Simulation summary

When Ga2AlPN2 (space group P3m1) is calculated with mTASK, the electronic DOS in a window of about ±0.2 eV centered on the Fermi energy is 0.046 states/eV per atom.
We ran GGA-PBEsol on Ti2InZn (space group No. 123) and found that its electronic DOS in a window of about ±0.2 eV centered on the Fermi energy is 1.062 states/eV per atom, its Fermi velocity averaged over the Fermi surface is 2.390 10⁵ m/s, its VRH shear modulus G is 55.10 GPa, its modulus of elasticity (Hill average) is 142.6 GPa, its stiffness matrix element C11 is 162.1 GPa and its stiffness matrix element C12 is 94.18 GPa.
We ran r²SCAN on TiIrCoIn (space group No. 216) (constrained to the ScIrCoIn lattice) and found that its electronic DOS in a window of about ±0.2 eV centered on the Fermi energy is 0.375 states/eV per atom, its Fermi velocity averaged over the Fermi surface is 4.135 10⁵ m/s, its spin polarization near the Fermi level is 73.54 % and its max. atomic spin moment ms is 1.498 Bohr magnetons.
When Hf4ON (space group Cmmm) (on the lattice of Hf4CN) is calculated with GGA-PBEsol, the electronic DOS in a window of about ±0.2 eV centered on the Fermi energy is 0.401 states/eV per atom, the polarization-averaged intraband plasma energy is 3.680 eV and the ⟨ρλ⟩ (orientational average) is 17.28 10⁻¹⁶ Ω m².
We ran HSE03 on HfTiNb8 (space group No. 65) (+4.5% (010) biaxial strain) and found that its electronic DOS in a window of about ±0.2 eV centered on the Fermi energy is 1.181 states/eV per atom, its total energy per atom referenced to zero strain is 27.95 meV per atom and its mean in-plane stress σ∥ (positive = tensile) is 5.989 GPa.
When CrB-type ScSi (space group No. 63) (ε_[010] = -2%, uniaxial) is calculated with TPSS, the electronic DOS in a window of about ±0.2 eV centered on the Fermi energy is 0.517 states/eV per atom and the Fermi velocity averaged over the Fermi surface is 4.345 10⁵ m/s.
We ran rev-vdW-DF2 on VWAuPt (space group No. 47) and found that its electronic DOS in a window of about ±0.2 eV centered on the Fermi energy is 0.899 states/eV per atom and its Fermi velocity averaged over the Fermi surface is 3.279 10⁵ m/s.
When CaIr2O6 (space group P-31m) is calculated with PBEsol+SOC (remark: doubtful), the electronic DOS in a window of about ±0.2 eV centered on the Fermi energy is 0.516 states/eV per atom and the max. atomic spin moment ms is 0.005 Bohr magnetons.
We ran WC on AlSb (space group No. 194) (-2% (0001) biaxial strain) and found that its electronic DOS in a window of about ±0.2 eV centered on the Fermi energy is 0.396 states/eV per atom and its Fermi velocity averaged over the Fermi surface is 7.624 10⁵ m/s.
When HfFeGa5 (space group No. 123) is calculated with HSE, the electronic DOS in a window of about ±0.2 eV centered on the Fermi energy is 0.270 states/eV per atom, the VRH shear modulus G is 67.40 GPa, the modulus of elasticity (Hill average) is 170.9 GPa, the stiffness matrix element C11 is 234.8 GPa, the stiffness matrix element C12 is 44.51 GPa and the stiffness matrix element C13 is 84.80 GPa.
When WCu4Al3 (space group P4/mmm) is calculated with HSE (remark: doubtful: it relaxed to a cell whose proportions differ from the given one's by over 8%), the electronic DOS in a window of about ±0.2 eV centered on the Fermi energy is 0.127 states/eV per atom.
When Zn3IrAu2 (space group No. 123) is calculated with r²SCAN+D3(BJ)-ATM, the electronic DOS in a window of about ±0.2 eV centered on the Fermi energy is 0.222 states/eV per atom.
We ran LDA on PbMg2ZnSeTe3 (space group No. 38) (constrained to the HgMg2ZnSeTe3 lattice) and found that its electronic DOS in a window of about ±0.2 eV centered on the Fermi energy is 0.214 states/eV per atom.
We ran GAM on SrAgPt2Sn (space group No. 119) (constrained to the SrMgPt2Sn lattice) and found that its electronic DOS in a window of about ±0.2 eV centered on the Fermi energy is 0.518 states/eV per atom.
We ran AM05 on Ti3Zn2Ga (space group No. 123) (-0.75% (001) biaxial strain) and found that its electronic DOS in a window of about ±0.2 eV centered on the Fermi energy is 0.947 states/eV per atom, its total energy per atom referenced to zero strain is 0.753 meV per atom and its mean in-plane stress σ∥ (positive = tensile) is -1.099 GPa.
We ran PBEsol+SOC on V3In (space group Pm-3n) and found that its electronic DOS in a window of about ±0.2 eV centered on the Fermi energy is 1.938 states/eV per atom, its max. atomic spin moment ms is 0.195 Bohr magnetons and its maximum absolute local orbital moment is 0.004 Bohr magnetons.